Calculated properties

When interstitial N in BN in F-43m (charge +1, D2d symmetry, local vibrational mode: the only one, mainly a stretch of N-N) is calculated with r2SCAN meta-GGA, the fraction of the mode's kinetic energy localized on the defect's N atom is 0.49, the fraction of the mode's kinetic energy on one N atom 1.24 Å from the defect N atom is 0.49 and the displacement angle θ relative to ⟨100⟩ (defect N) is 1 °. When Cd replacing N in HfN (hafnium nitride) in No. 225 is calculated with PBEsol on r2SCAN geometries (remark: not checked against measurements), the E_sol(Cd) vs. bulk Cd and N₂ is 10.30 eV. When H⁺ dissociation from aqueous [Ta(C₂O₄)(OH)₄]⁻ to form [TaO(C₂O₄)(OH)₃]²⁻ (ligand, in any protonation state: oxalate) is calculated with ωB97M-V/SMD//B3LYP-D4 with 12 explicit outer waters (remark: this method missed its lab check; the method's mean absolute error on like measurements is 1.6 log units), the dissociation constant (pKa, 25 °C) is 8.3 and the standard reaction Gibbs energy at 25 °C is 47.3 kJ/mol. We ran transition-state theory on HSE06-D3(BJ)//r2SCAN+rVV10 on the reaction O-Ti(NMe2)3* + H2O → O-Ti(NMe2)2(OH)* + HNMe2 (co-reactant's ligand exchange; following O-H* + Ti(NMe2)4 → O-Ti(NMe2)3* + HNMe2; the grafted Ti is bonded to two O of the surface) on hydroxylated m-ZrO₂(-111) surface with 4.5 nm⁻² of bridging OH (1.33 nm² supercell) (remark: r2SCAN+rVV10 missed its lab check on barriers; a higher saddle may lie on the way; a lower path may exist; the barrier may be largely the molecule's release from another site) and found that its log10 of the pseudo-first-order rate constant (s⁻¹) for reaction of a free site with the gas at 1 Torr and 300 °C is -1.5, its log10 of the pseudo-first-order rate constant (s⁻¹) for reaction of a free site with the gas at 1 Torr and 400 °C is -1.0, its base-10 logarithm of the forward reaction rate constant (s⁻¹) from the adsorbed complex at 100 °C is -6.2, its base-10 logarithm of the forward reaction rate constant (s⁻¹) from the adsorbed complex at 200 °C is -2.2, its base-10 logarithm of the forward reaction rate constant (s⁻¹) from the adsorbed complex at 300 °C is 0.3 and its base-10 logarithm of the forward reaction rate constant (s⁻¹) from the adsorbed complex at 400 °C is 2.1. We ran r2SCAN+rVV10//rev-vdW-DF2 on PH₃ on Al/Cu-terminated θ-CuAl₂(101) (remark: the same calculation in rev-vdW-DF2 missed its lab check) and found that its E_ad (negative = bound) is -0.78 eV. We ran TASK on interstitial H near the interfaces of HfO₂ over SiO₂ on Si(110) (1.2 Å into the Si from interface 1, the upper (110) face of Si against SiO2, bonded to 1 O at charge +1, bonded to 1 Si at charge -1) (remark: one site in one model; a metastable level in HSE06; its depth differs with its charge; the same calculation in HSE06 missed its lab check) and found that its +1/0 CTL with respect to the VBM of Si is 0.60 eV and its 0/-1 CTL with respect to the VBM of Si is 0.46 eV. We ran rev-vdW-DF2 on the band of the Mo-C stretch of C bonded to three Mo and O (one mode per cell) at the reacting site after the step Ru(dmbd)(CO)3 → Ru(dmbd)(CO)2* + CO* (dmbd = 2,3-dimethylbutadiene) on bare Mo(110) (1.1 nm² cell) (remark: not checked against measurements; the product may have lower forms) and found that its infrared intensity per cell for polarization perpendicular to the surface is 0.2 km/mol. When hydrogen interstitial (H_i) in amorphous Ga-Zn oxide with Ga:Zn = 1:2 (N = 156 atoms, sample 1) is calculated with DD-PBE0 + transition-state theory with r2SCAN prefactors (remark: a learned potential made the glass; the activation energy is too high, to judge by measurements), the lg(D_0 / cm² s⁻¹), charge state +1, Arrhenius fit over 100–400 °C is -1.8. We ran LAK on r2SCAN geometries on a Zn atom (bonded to 4 O; to 5 O without the defect; 2.24 Å from the defect) at an O vacancy (charge +2; the missing O was bonded to 1 In and 3 Zn; nearest metals Zn at 2.2 Å, In at 2.3 Å, Zn at 2.3 Å, Zn at 2.5 Å and Zn at 3.3 Å) in a-InZnO (In:Zn = 1:5) (remark: such values missed their lab check; a learned potential made the glass; the sign means little, as η is near 1) and found that its electric quadrupole interaction constant C_Q(⁶⁷Zn) is 20.4 MHz. We ran r2SCAN meta-GGA on an O atom (bonded to 2 In and 1 Ga; 3.11 Å from the defect) at an O vacancy holding one H (charge +1; as H on metal; the missing O was bonded to 3 In and 1 Ga; nearest metals Ga at 1.8 Å, In at 2.2 Å, In at 2.5 Å, In at 2.8 Å and In at 3.6 Å) in amorphous In-Ga-Zn oxide (In:Ga:Zn = 10:1:1) (remark: such values missed their lab check; a learned potential made the glass; the structure isn't a minimum in HSE06) and found that its C_Q (e²qQ/h) of ¹⁷O is 4.75 MHz and its η_Q is 0.05. When monolayer GeTe in the SnS structure (fixed-lattice uniform reversal) is calculated with r2SCAN meta-GGA (remark: not checked against measurements), the barrier to polarisation reversal is 140.51 meV per 4-atom cell. When gaseous ZrCl2(NH2) (name: amidodichlorozirconium) is calculated with binary-encounter-Bethe (BEB) theory on G0W0 levels//ωB97X-D3(BJ) (remark: not checked against measurements), the 8 eV total electron ionisation (EI) cross-section is 0.0976 Å², the 10 eV total electron ionisation (EI) cross-section is 0.393 Å², the 12 eV total electron ionisation (EI) cross-section is 0.818 Å², the 15 eV total electron ionisation (EI) cross-section is 3.06 Å², the 20 eV total electron ionisation (EI) cross-section is 6.58 Å² and the 30 eV total electron ionisation (EI) cross-section is 10.9 Å². When a suspended (0001)-oriented film, 2.32 nm in thickness, of Ti (titanium) in No. 194 (10-atomic-layer film with current flowing along [11-20] at 300 K) is calculated with PBEsol on rescaled r2SCAN geometries (remark: not checked against measurements; functionals differ widely on its moments), the conductance per unit width in the ballistic limit is 23.5 G₀/nm, the area-normalized ballistic conductance is 0.794 ×10¹⁵ S/m², the per-area ballistic conductance ratio (G/A)/(G/A)_bulk is 1.22, the CRTA conductivity divided by the bulk value at identical τ is 1.00 and the majority-spin ballistic conductance fraction G_maj/(G_maj + G_min) is 49 %. We ran rev-vdW-DF2 on BH₃(ads) → BH₂(ads) + H(ads) on Me-amd-precovered (2.4 nm⁻²) Ru(10-15) (1.69 nm² cell, Me-amd: N,N'-dimethylacetamidinate) (remark: this method missed its lab check on clean surfaces' barriers) and found that its E_a from the adsorbed reactant is 0.07 eV and its reverse activation energy relative to the separately adsorbed products is 0.40 eV. We ran rev-vdW-DF2//r2SCAN+rVV10 on the reaction N-WF3(NH2)2* + NH3 → N-WF2(NH2)3* + HF (co-reactant's ligand exchange; following N-H* + WF6 → N-WF5* + HF and then N-WF5* + NH3 → N-WF4(NH2)* + HF and then N-WF4(NH2)* + NH3 → N-WF3(NH2)2* + HF; the grafted W is bonded to one N of the surface; one surface proton has also moved) on β-Si₃N₄(0001) with NH₂ at 6.0 × 10¹⁴ cm⁻² and NH at 6.0 × 10¹⁴ cm⁻² (1.50 nm² supercell) (remark: r2SCAN+rVV10 missed its lab check on barriers; a higher saddle may lie on the way) and found that its energy of the transition state with respect to the infinitely separated reactants is 0.37 eV and its reverse activation barrier from an intermediate is 0.63 eV. We ran HSE06 hybrid DFT on C replacing O in hexagonal lanthanum oxide (total spin moment of 2 μB in the 0 charge state and 1 μB in the -1 charge state) (remark: the carrier changes its orbital on the way; such barriers missed their lab check, and real ones can be far lower) and found that its electron capture barrier E_b (classical, CCD, initial charge state q = 0) is 0.74 eV and its electron capture barrier from Marcus theory (initial charge state 0) is 0.74 eV. When interfacial diffusion of Ti at the Mo(110)/TaN(0001) coincidence interface with Ta-terminated WC-type TaN (periodic interface cell with 15:14 surface cells, 0.4° between the lattices, TaN strain 1.4% × -0.7%) is calculated with RPBE (remark: the same calculation in r2SCAN missed its lab check; an idealized interface), the activation energy for diffusion along [-111] (including any defect formation energy) is 4.43 eV, the activation energy for diffusion along [1-12] (including any defect formation energy) is 4.07 eV, the change in diffusion activation energy from bulk to boundary (direction of lowest activation energy) is -0.02 eV and the difference between grain-boundary and bulk activation energies plus segregation energy (lowest-barrier direction) is 0.08 eV. We ran HSE06 on r2SCAN geometries on a Ga atom (bonded to 4 O at 1.79 to 1.87 Å) in amorphous Ga2O3 (defect-free, quenched sample 8) (remark: such values missed their lab check; a learned potential made the glass) and found that its gallium-71 quadrupolar coupling C_Q is 26.2 MHz. When the etch step (*O)2SiF2 + CF3(g) → (*O)SiF2(CF3) + *O• (CF3• breaking the Si-O back bond, from the Si side; once the site has reacted with 1 HF) on α-cristobalite SiO2(101) with 4.9 F per nm² (1.63 nm² cell) is calculated with RPBE//r2SCAN+rVV10 (remark: r2SCAN+rVV10 missed its lab check on barriers; a lower path may exist; semilocal DFT tends to lower or remove radicals' barriers), the activation barrier relative to the adsorbed reactants is 2.36 eV, the E_TS (relative to separated reactants) is 2.49 eV, the backward barrier is 0.28 eV and the overall energy barrier (largest rise from any state to a later one) is 2.49 eV. We ran r2SCAN meta-GGA on Te-site-doped CdTe (F-43m) with 4.5×10²⁰ Br atoms per cm³ (3.12% of that sublattice) (neutral dopants in a periodic supercell, lattice constants fixed at the undoped r2SCAN+rVV10 values, without SOC) (remark: the same calculation in HSE06 missed its lab check; the sampled k-points may miss some valleys) and found that its optical (conductivity) effective mass of electrons is 0.374 mₑ and its ω_p (unscreened) is 1.29 eV. We ran PBE0-D3(BJ)//ωB97X-D3(BJ) on gaseous Pt(N(CH3)2)F5 (remark: spin-contaminated; a species has a lower, rearranged form; strong spin-orbit coupling is left out) and found that its E(triplet) − E(singlet) is 13.6 kJ/mol. We ran PBEsol on HSE06 geometries on La replacing Hf paired with Y replacing Zr in ordered Hf₀.₅Zr₀.₅O₂ in No. 7 (polar orthorhombic phase, Hf and Zr in alternate (001) planes, charge -1, spin 1/2, about C1 symmetry, nucleus: O with 2 Hf at 2.05 to 2.12 Å and 1 Zr at 2.17 Å, 2.71 Å from the atom with the most spin) (remark: this charge is never the stable one; the defect's images may have set the spin's place) and found that its isotropic ¹⁷O hyperfine constant A_iso is -4.00 MHz, its ¹⁷O anisotropic HFCC A_aniso (A∥ = A_iso + 2A_aniso) is -9.61 MHz, its ¹⁷O C_Q is 0.71 MHz and its ∫(ρ↑ − ρ↓) dV over the atom's Voronoi cell is 0.060 electrons. We ran rev-vdW-DF2 with HSE06 band edges on K replacing Ga in ordered Ga₀.₅Al₀.₅Sb in No. 115 (ordered alloy, chemical potentials referenced to the elemental phases) (remark: not converged with the cell's size; not checked against measurements) and found that its formation energy for E_F in the middle of the band gap is 2.03 eV and its ground-state defect charge for E_F − E_V = E_g/2 is -2 e. When Cu/Ni(111) (single adatom, B step, triangular microfacet) is calculated with transition-state theory on RPBE (remark: the same calculation in r2SCAN+rVV10 missed its lab check on barriers), the per-path rate constant for hopping along the foot of the step at 25 °C is 8.3e+06 s⁻¹, the per-path rate constant for hopping along the foot of the step at 100 °C is 1e+08 s⁻¹, the per-path rate constant for hopping along the foot of the step at 250 °C is 1.7e+09 s⁻¹ and the per-path rate constant for hopping along the foot of the step at 400 °C is 8.4e+09 s⁻¹. When an intermediate of the gas-phase ligand exchange Ru(MeCp)2 + AlCl3 → Ru(MeCp)Cl + Al(MeCp)Cl2 (singlet, with both the old and the new bonds) is calculated with r2SCAN-D4//ωB97X-D3(BJ) (remark: not checked against measurements), the ΔH_298 with respect to the isolated reactants is 57.0 kJ/mol. When a single Hf atom on pristine α-Al₂O₃(0001) is calculated with r2SCAN+rVV10 (remark: this method missed its lab check on barriers; a lower route may have been missed; the adatom is metastable, as it's lower once it enters or rearranges the surface; it may sink or react before it hops), the adatom migration barrier for hopping in the most favourable direction is 1.383 eV. We ran ωB97M(2) with measured sublimation enthalpies on the reaction Ir(C2H4)2(acac)(g) → Ir(s) + C2H4(g) + 5/2 C2H2(g) + 2 CO(g) + 3 H2(g) (acac: acetylacetonate) (remark: the same calculation in ωB97M-V missed its lab check) and found that its Δ_rH(298 K) is 7.51 eV. We ran r2SCAN+rVV10//rev-vdW-DF2 on Al(C₂H₅)₃(ads) on Al₃Ti(110) with Al termination and a precoverage of 17.1 Al/nm² (surface cell area 1.4 nm²) (remark: the same calculation in rev-vdW-DF2 missed its lab check on clean surfaces) and found that its E_ad (negative = bound) is -0.94 eV. We ran one-shot HSE06 on r2SCAN+rVV10 orbitals and geometries on a freestanding 6-cation-layer (100) slab cleaved from bulk C2/m β-Ga₂O₃ (indexed on a 12.2 × 3.0 × 5.8 Å cell, 2×1 cell, bare, doped with 1 Sn for Ga and 1 N for O per 35 Å² cell, dopants in the second cation layer) (remark: not checked against measurements; the k-mesh can miss a band edge) and found that its ionisation energy at the face closer to the dopants is 7.75 eV, its ionisation energy of the far face is 7.97 eV, its electron affinity of the surface near the dopants is 4.07 eV, its electron affinity (EA) at the face farther from the dopants is 4.29 eV and its calculated energy gap (counting any surface states) is 3.68 eV. We ran HISS on Ag replacing Ga in zinc blende gallium phosphide in No. 216 (total spin moment of 1 μB in the -1 charge state and 0 μB in the -2 charge state) (remark: from an extrapolated curve; such barriers missed their lab check, and real ones can be far lower) and found that its classical hole trapping barrier from configuration-coordinate potential energy curves, defect charge -2 before capture is 1.20 eV. When Ni_Si substitutional defect in the Si core of a pure-edge Lomer dislocation in SiC (silicon carbide) in No. 216 (Burgers vector 1/2⟨110⟩, line along ⟨110⟩, glide plane (001), core structure: 5/7 ring, one defect per 12.3 Å of line) is calculated with HSE06 on r2SCAN geometries (remark: not checked against measurements; the crystal between the cell's cores is strongly sheared), the ε(+1/0) − E_VBM in the bulk is 0.50 eV and the ε(0/-1) − E_VBM in the bulk is 0.92 eV. When a single Zr adatom at an A step (with a square microfacet) of Rh(111) is calculated with transition-state theory on PBEsol (remark: the same calculation in r2SCAN+rVV10 missed its lab check on barriers), the per-path rate constant for hopping along the foot of the step at 25 °C is 680000 s⁻¹, the per-path rate constant for hopping along the foot of the step at 100 °C is 1.4e+07 s⁻¹, the per-path rate constant for hopping along the foot of the step at 250 °C is 4.7e+08 s⁻¹ and the per-path rate constant for hopping along the foot of the step at 400 °C is 3.3e+09 s⁻¹.